r²SCAN gives Ca5Sn3F (space group I4/mcm) a Bader partial charge averaged over Ca sites of 1.38 e, a Bader partial charge averaged over Sn sites of -2.00 e and a Bader partial charge averaged over F sites of -0.92 e.
r2SCAN+rVV10 gives tachyhydrite (CaMg₂Cl₆·12H₂O) an electron effective mass for density of states calculations of 0.46 mₑ, an effective DOS N_c (T = 300 K) of 7.7e+18 cm⁻³, a splitting between the lowest and second-lowest conduction bands of 1.37 eV, a hole mass of 21 mₑ, a valence band DOS mass of 24 mₑ and a N_V (300 K) of 2.9e+21 cm⁻³.
r²SCAN predicts that Mg₄IrAg₂ (space group R3̄m, #166) has a minimum Mg–Ag interatomic distance of 2.69 Å and a minimum Mg–Ir interatomic distance of 2.76 Å.
r2SCAN+rVV10 predicts that La₃Te₂S (space group C2/m, #12) has a V/N of 31 A^3/atom.